Q: What does DFT-r2SCAN give for Ru impurity at the Sigma 11 (332) symmetric tilt boundary about [1-10] in fcc Cu (substituting on the most open Cu site, one solute atom per 1.20 nm²) (remark: this method missed its lab check)?
A: The segregation energy from a substitutional site in bulk Cu (negative if bound) is -0.06 eV.

Q: What does DFT-r2SCAN give for antimony at the coincidence-lattice interface of copper (111) with the (0001) face of β-phase Si3N4 (substituting on the most compressed Cu site, one solute atom per 0.50 nm², matched at 9:1 surface cells, rotated by 0°, Si3N4 strained by -0.3% and -0.3%) (remark: not checked against measurements; an idealized interface, with no sites tried inside the Si3N4)?
A: The segregation energy from a substitutional site in bulk Cu (negative if bound) is -0.05 eV.

Q: What does DFT-r2SCAN give for Zn at the coincidence-site-lattice (CSL) interface of Cu(111) and trigonal Ta2N(0001) with Ta termination (one solute atom per 0.72 nm², matched at 13:9 surface cells, rotated by 13.9°, Ta2N strained by -1.2% and -1.2%) (remark: not checked against measurements; an idealized interface, with no sites tried inside the Ta2N)?
A: The segregation energy from a substitutional site in bulk Cu (negative if bound) (most stable site) is -0.05 eV.

Q: What does DFT-r2SCAN give for Mg at the Cu(111)/TiN(111) coincidence interface with N-terminated TiN (substituting on the most compressed Cu site, one solute atom per 0.66 nm², matched at 4:3 surface cells, rotated by 30°, TiN strained by -2.4% and -2.4%) (remark: not checked against measurements; an idealized interface, with no sites tried inside the TiN; the two sides sheared, so it depends on the coverage)?
A: The segregation energy from a substitutional site in bulk Cu (negative if bound) is -0.12 eV.

Q: What does DFT-r2SCAN give for P at the Cu(111)/α-quartz SiO2(0001) coincidence interface with O-terminated SiO2 (substituting on the most compressed Cu site, one solute atom per 0.66 nm², matched at 4:1 surface cells, rotated by 0°, SiO2 strained by 2.8% and 2.8%) (remark: not checked against measurements; an idealized interface, with no sites tried inside the SiO2)?
A: The segregation energy from a substitutional site in bulk Cu (negative if bound) is 0.13 eV.

Q: What does RPBE give for Ru at the coincidence boundary between Cu (111) and Ti (0001) (one solute atom per 0.66 nm², matched at 4:3 surface cells, rotated by 30°, Ti strained by -0.6% and -0.6%) (remark: not checked against measurements; an idealized interface, with no sites tried inside the Ti)?
A: The segregation energy from a substitutional site in bulk Cu (negative if bound) (most stable site) is -1.07 eV.

Task: estimate the DFT-r2SCAN result for cobalt at the coincidence interface joining Cu(111) to bcc Ta(110) (substituting on the most open Cu site, one solute atom per 0.78 nm², matched at 14:10 surface cells, rotated by 10.2°, Ta strained by 3.1% and -2.7%) (remark: not checked against measurements; an idealized interface, with no sites tried inside the Ta).
Answer: segregation energy from a substitutional site in bulk Cu (negative if bound) -0.23 eV

Q: What does RPBE give for P at the Cu/TaN coincidence phase boundary, (111) plane of Cu against the N-terminated (0001) plane of WC-type TaN (one solute atom per 0.66 nm², matched at 4:3 surface cells, rotated by 30°, TaN strained by -0.6% and -0.6%) (remark: not checked against measurements; an idealized interface, with no sites tried inside the TaN)?
A: The segregation energy from a substitutional site in bulk Cu (negative if bound) (most stable site) is -0.38 eV.